Q: What does r2SCAN+rVV10 give for C17H12BrNO (P-1)?
A: The CBM effective mass is 6.20 m0.